[rev-vdW-DF2] otherwise unpassivated Si(001)-2×1 surface, band of the Si-Cl stretch of Cl bonded to Si (mixed with the motion of the slab's own bonds; one mode per cell) at the reacting site before the step Cl* + H* → HCl(g) (at neighbouring atoms of two dimers in one row (Si-Cl and Ge-H)), 2.4 nm² cell (remark: not checked against measurements): out-of-plane IR intensity per cell = 24 km/mol
[DFT (PBEsol)] α-cristobalite SiO2(101) with 4.9 single silanols per nm², band of the antisymmetric Si-Cl stretch of Cl bonded to Si (mixed with the skeletal bend at Si bonded to C, two Cl and O; one mode per cell) at the reacting site after the step O-H* + Si(nPr)Cl3 → O-Si(nPr)Cl2* + HCl, 1.6 nm² cell (remark: not checked against measurements; the product may have lower forms): out-of-plane IR intensity per cell = 3.8 km/mol